Calculated properties

We ran ωB97M(2)//PBE0-D3(BJ) on the gas-phase reaction AlH2Me → AlH + CH4 (remark: not checked against measurements) and found that its reaction enthalpy at 298 K is 107.8 kJ/mol.
When an O atom (bonded to 1 In, 1 Ga and 1 Zn; 3.34 Å from the defect) at interstitial H (charge -1; as a hydroxyl; nearest metals Ga at 2.3 Å, In at 2.4 Å, Zn at 2.7 Å, In at 2.7 Å and Zn at 2.8 Å) in amorphous indium gallium zinc oxide with an atomic ratio of In:Ga:Zn = 2:1:2 is calculated with r²SCAN (remark: not checked against measurements; a learned potential made the glass; it may ionize in a larger cell; metals trap two of the electrons, and in HSE06 such forms are almost never as stable as charge +1; without the cell's charged background, about 0.2 eV higher per unit of positive charge; with the core hole its sign may differ), the initial-state O 1s binding-energy shift (relative to its element's mean in the defect-free film) is -0.41 eV and the initial-state O 1s binding-energy shift (relative to the same atom without the defect) is 0.08 eV.
We ran r²SCAN+rVV10 on an O atom (bonded to C, and to Hf of the surface) of intact adsorbed hexafluoroacetylacetone (enol) on pristine monoclinic HfO2(-111) (surface coverage 0.76 nm⁻²) (remark: at best metastable, as a reacted form is lower) and found that its bond length O-C is 1.30 Å, its bond length O-Hf (to the surface) is 2.09 Å and its height above the adsorbate-free surface's top heavy atom is 0.7 Å.
When hydrogen in an interstitial position (H(i)) in 1T-hafnium disulfide (P-3m1) is calculated with r²SCAN+rVV10 with HSE06 band edges, the highest stable charge is 1 e and the lowest stable charge is -1 e.
When the reaction Ru(dmpd)* → Ru(CH3C(CH2)CC(CH2)CH3)* + H* on Ru(10-11) (dmpd: 2,4-dimethylpentadienyl) is calculated with rev-vdW-DF2, the C-H distance in the transition state (breaking bond) is 1.69 Å, the magnitude of the transition state's imaginary frequency (rigid slab) is 809 cm-1, the net Bader charge on the adsorbate in the transition state is -0.55 e and the zero-point correction to the forward barrier is -0.19 eV.
We ran r²SCAN+rVV10//rev-vdW-DF2 on the splitting of an adsorbed N2 molecule into 2 N adatoms on Mo(111) (remark: the same calculation in rev-vdW-DF2 missed its lab check) and found that its activation barrier from the adsorbed reactant is 0.21 eV and its energy of the transition state relative to the gas-phase reactant is -1.34 eV.
When the reaction Si-Si + HF → Si-F + H-Si of one molecule with one Si-Si bond in SiOₓ glass (x = 1.5, simulated as Si44O66) (scission of a representative 2.32 Å Si–Si bond, attacked end attached to 3 O and 1 Si, leaving end to 2 O and 2 Si at 97°, 109° and 130° relative to the scissile bond) is calculated with transition-state theory on r²SCAN+rVV10 (remark: not checked against measurements; the glass is a bond-switching model; other bonds change too; the highest of 2 saddles; leaves out any barrier to the bond's final parting; a higher saddle may lie on the way; no tunnelling or back reaction), the log10 of the prefactor in s⁻¹ (including the zero-point term, 25 °C) is 15.1, the log10 of the rate constant in s⁻¹ (once the molecule is beside the bond, 400 °C) is 4.1, the log10 of the rate per bond in s⁻¹ (in equilibrium with the gas at 1 bar, 400 °C) is -3.0, the log10 of the prefactor in s⁻¹ (including the zero-point term, 400 °C) is 14.2, the log10 of the rate constant in s⁻¹ (once the molecule is beside the bond, 900 °C) is 8.2 and the log10 of the rate per bond in s⁻¹ (in equilibrium with the gas at 1 bar, 900 °C) is 0.9.
When the gas-phase dissociative ionization e⁻ + SiMe2(OEt)2 → SiMe2(OEt)⁺ + OEt + 2 e⁻ is calculated with B2GP-PLYP-D3(BJ)//ωB97X-D3(BJ) (remark: not checked against measurements; a structure keeps a stray imaginary mode), the thermochemical threshold energy at 0 K is 10.99 eV.
We ran GGA-PBEsol on the Σ9 (111)/(-1-15)[1-10] asymmetric tilt grain boundary in rock-salt ZrN (remark: not checked against measurements) and found that its work of separation is 2.80 J/m².
We ran LAK on r²SCAN geometries on a Ga atom (neighbours O at 1.82, 1.84, 1.89 and 1.91 Å; H at 1.79 Å; nearest metal Ga at 3.05 Å; 1.79 Å from the defect) at interstitial H (charge 0; as H on metal; nearest metals Ga at 1.8 Å, Ga at 2.5 Å, Ga at 2.5 Å, Ga at 2.8 Å and Ga at 3.0 Å) in amorphous Ga2O3 (remark: a learned potential made the glass; this form is never the stable one in HSE06) and found that its net s spin on the atom (in its PAW sphere) is -0.011 electrons, its net p spin on the atom (in its PAW sphere) is -0.003 electrons and its net d spin on the atom (in its PAW sphere) is 0.025 electrons.
We ran scalar-relativistic LDA on a single gas-phase pair of neutral F and S atoms (lowest-energy state found, with respect to the isolated atoms) (remark: not checked against measurements) and found that its interaction energy (0.1 Å apart) is 10702.9 eV, its interaction energy (0.125 Å apart) is 7511.9 eV, its interaction energy (0.15 Å apart) is 5547.7 eV, its interaction energy (0.2 Å apart) is 3298.8 eV, its interaction energy (0.25 Å apart) is 2083.3 eV and its interaction energy (0.3 Å apart) is 1374.7 eV.
We ran r²SCAN on an In atom (bonded to 5 O and 1 H; to 6 O without the defect; 2.17 Å from the defect) at an O vacancy holding one H (charge +1; as H on metal; the missing O was bonded to 3 In; nearest metals In at 2.0 Å, In at 2.1 Å, In at 2.2 Å, In at 3.7 Å and In at 3.7 Å) in In-Ga-O in the amorphous phase (In:Ga at. ratio 3:1) (remark: not checked against measurements; a learned potential made the glass; without the cell's charged background, about 0.2 eV higher per unit of positive charge; with the core hole its sign may differ) and found that its initial-state In 1s binding-energy shift (relative to its element's mean in the defect-free film) is 0.13 eV and its initial-state In 1s binding-energy shift (relative to the same atom without the defect) is 0.62 eV.
We ran a collision-limit estimate on ωB97M-V//PBE0-D3(BJ) on the gas-phase reaction [Mg(OMe)2]2 → 2 Mg(OMe)2 (remark: not checked against measurements) and found that its log10 of an upper bound on the high-pressure rate constant in s⁻¹ (200 °C) is -14.0, its log10 of an upper bound on the high-pressure rate constant in s⁻¹ (300 °C) is -8.8 and its log10 of an upper bound on the high-pressure rate constant in s⁻¹ (400 °C) is -5.1.
We ran rev-vdW-DF2//r²SCAN+rVV10 on EtCpH adsorbed on α-cristobalite SiO2(101) with 4.9 single silanols per nm² (molecular adsorbate, areal density 0.61 nm⁻²) (remark: the same calculation in r2SCAN+rVV10 missed its lab check) and found that its adsorption energy (negative if bound) is -0.66 eV.
When a surface Ga atom (bonded to 4 O, and to C of the adsorbate; 1.6 Å below the adsorbate-free surface's top heavy atom) beside intact adsorbed (3-dimethylaminopropyl)dimethylindium on bare non-crystalline InGaZnO4 (surface coverage 0.86 nm⁻²) is calculated with HSE06 ΔSCF on r²SCAN+rVV10 geometries (remark: its lab check passed, but had no case like this; one small patch, and a learned potential made the glass; partly dissociated, with a bond stretched by over 18%; its calibration, in a metal, may not carry over; at best metastable, as a reacted form is lower), the core-level Ga 2p3/2 binding energy (from the vacuum level of the adsorbate-free surface, calibrated to one measured line) is 1122.64 eV.
When Ar migration by the interstitial mechanism in Cu (Fm-3m) (at rest Ar takes a site of Cu and pushes that atom out) is calculated with r²SCAN (remark: not checked against measurements; the small cell strains the interstitial, raising its energy; the small cell strains the saddle, raising its energy; reaching this path from the most stable site may cost more), the migration barrier for diffusion in three dimensions (without zero-point energy) is 0.43 eV and the migration barrier for diffusion in three dimensions (with zero-point energy) is 0.44 eV.